WAlO4 (P21/c) by vdW-DF3-opt2 => DOS near E_F (about ±0.4 eV) 0.475 states/eV per atom
CoNiCu10 (C2/m) by HSE06 => DOS near E_F (about ±0.4 eV) 0.272 states/eV per atom, near-E_F spin polarization -3.52 %, largest local magnetic moment (spin contribution) 2.018 Bohr magnetons
Mn3V2 (Fmmm) by LDA => DOS near E_F (about ±0.4 eV) 1.160 states/eV per atom
Ag2CuIr3Sc6 (Immm) by r2SCAN => DOS near E_F (about ±0.4 eV) 0.563 states/eV per atom, highest Gamma-point phonon wavenumber of the calculated cell 279.3 1/cm, energy of mixing ΔE_mix (reference states: Sc2IrCu and Sc2IrAg, both in space group Fm-3m) 1.080 meV atom⁻¹
AlNbV (Imma) by rVV10 => DOS near E_F (about ±0.4 eV) 0.908 states/eV per atom
Ge2SiTi3W3 (P-62m) by HSE06 => DOS near E_F (about ±0.4 eV) 0.498 states/eV per atom, G_Hill 94.90 GPa, VRH Young's modulus 246.5 GPa, c11 349.4 GPa, c12 172.9 GPa, c13 124.9 GPa
Sr4Au (P2/m) by MS-B86bl => DOS near E_F (about ±0.4 eV) 0.981 states/eV per atom
AgNTi2Zr (P4/mmm) by PBEsol => DOS near E_F (about ±0.4 eV) 0.798 states/eV per atom